Crystal & Case & Method & Remark & Result \\
\hline
hydroxylated m-HfO$_2$($\bar{1}$11) surface (OH coverage: 2.3 nm⁻² terminal, 2.3 nm⁻² bridging) & band of the symmetric Mo-O stretch of O bonded to Hf and Mo (one mode per cell) at the reacting site after the step O-H* + O-MoO2Cl* → (O)2MoO2* + HCl (earlier: MoO2Cl2 binds at O-H and loses Cl as HCl), 1.3 nm² cell & rev-vdW-DF2 & other bonds also changed, which the equation doesn't show; the product may have lower forms & average bond length for the stretching mode 1.826 Å \\
clean GaN(10$\bar{1}$0) slab & band of the antisymmetric C-H stretch of CH3 bonded to Si (the 2nd highest in wavenumber of 3 such; 2 modes per cell) at the reacting site after the step SiMe3(NMe2) → SiMe3* + NMe2*, 1.0 nm² cell & r²SCAN+rVV10 & the product may have lower forms & average bond length for the stretching mode 1.094 Å; Cartesian force constant of the bonded pair projected onto the bond axis 30.0 eV/Å² \\
clean Si(111)-(2×2) adatom surface & band of the symmetric Ge-H stretch of GeH3 bonded to Si (2 modes per cell) at the reacting site after the step Ge2H6(g) → GeH3* + GeH3* (at an adatom and the nearest rest atom (bare Si and bare Si)), 1.5 nm² cell & r²SCAN+rVV10 & the product may have lower forms & average bond length for the stretching mode 1.530 Å; Cartesian force constant of the bonded pair projected onto the bond axis 15.6 eV/Å² \\
bare Ir(111) surface & band of the symmetric C-H stretch of CH2 bonded to C and Ir (mixed with the antisymmetric C-H stretch of CH3 bonded to C; one mode per cell) at the reacting site before the step Et* + H* → C2H6 (earlier: C2H6 dissociates at a bond to H), 1.0 nm² cell & PBEsol & - & average bond length for the stretching mode 1.103 Å \\
(0001)-oriented α-Al$_2$O$_3$ with a hydroxylated surface (15.3 bridging OH sites/nm²) & band of the C-H stretch of CH2 bonded to two C (the higher in wavenumber of 2 such; one mode per cell) at the reacting site after the step Ru(chd)(CO)3 → Ru(chd)(CO)2* + CO (chd = 1,3-cyclohexadiene), 1.4 nm² cell & r²SCAN+rVV10 & the product may have lower forms & average bond length for the stretching mode 1.094 Å; Cartesian force constant of the bonded pair projected onto the bond axis 29.4 eV/Å² \\
amorphous InGaZnO4 with 6.9 OH per nm² & band of the O-H stretch of OH bonded to Al (one mode per cell) at the reacting site after the step O-AlMe(OiPr)* + H2O → O-Al(OH)(OiPr)* + CH4 (earlier: AlMe2(OiPr) monomer binds at O-H and loses Me as CH4), 1.2 nm² cell & PBEsol & one small patch, and a learned potential made the glass; the product may have lower forms & average bond length for the stretching mode 0.966 Å \\
OH-terminated α-cristobalite SiO$_2$(101) with 4.9 single Si-OH groups per nm² & band of the O-C stretch of CH3 bonded to O (2 modes per cell) at the reacting site after the step O-H* + Si(nPr)(OMe)3 → O-Si(nPr)(OMe)2* + MeOH, 1.6 nm² cell & rev-vdW-DF2 & the product may have lower forms & average bond length for the stretching mode 1.440 Å \\
β-Si$_3$N$_4$(0001) with 6.0 NH$_2$/nm² and 6.0 NH/nm² & band of the symmetric N-H stretch of hydrogen-bonded NH2 bonded to Hf and Si (one mode per cell) at the reacting site after the step N-HfCl3* + N2H4 → N-HfCl2(NHNH2)* + HCl (earlier: HfCl4 binds at N-H and loses Cl as HCl), 1.5 nm² cell & r²SCAN+rVV10 & the product may have lower forms & average bond length for the stretching mode 1.023 Å; Cartesian force constant of the bonded pair projected onto the bond axis 37.3 eV/Å²; H-bond length d(H···N) 2.06 Å \\
bare Rh(111) & band of the Ti-Cl stretch of Cl bonded to Ti (one mode per cell) at the reacting site before the step TiCl3* → TiCl2* + Cl* (earlier: TiCl4 dissociates at its bond to Cl), 1.0 nm² cell & PBEsol & - & average bond length for the stretching mode 2.204 Å \\
Ru(0001), with a quarter layer of O in hcp hollows (2×2) & band of the antisymmetric Ru-O stretch of O bonded to Al and three Ru (one mode per cell) at the reacting site after the step AlMe3 → AlMe2* + Me*, 1.0 nm² cell & PBEsol & the product may have lower forms & average bond length for the stretching mode 2.107 Å \\
clean AlN(10$\bar{1}$0) slab & band of the antisymmetric N-C stretch of CH3 bonded to N (mixed with the rock of CH3 bonded to N; the 3rd highest in wavenumber of 3 such; 2 modes per cell) at the reacting site after the step Hf(NMe2)4 → Hf(NMe2)3* + NMe2*, 0.9 nm² cell & HSE06-D3(BJ) & the product may have lower forms & average bond length for the stretching mode 1.464 Å \\
bare Al(111) surface & band of the antisymmetric Al-N stretch of N bonded to two Al and two C (mixed with the skeletal bend at N bonded to two Al and two C; one mode per cell) at the reacting site after the step SiMe3* → SiMe2* + Me* (earlier: SiMe3(NMe2) dissociates at its bond to NMe2), 1.1 nm² cell & PBEsol & the product may have lower forms & average bond length for the stretching mode 2.008 Å \\
bare InP(110) & band of the symmetric Si-C stretch of CH3 bonded to Si (one mode per cell) at the reacting site after the step SiMe3(NMe2) → SiMe3* + NMe2*, 1.5 nm² cell & rev-vdW-DF2 & the product may have lower forms & average bond length for the stretching mode 1.880 Å \\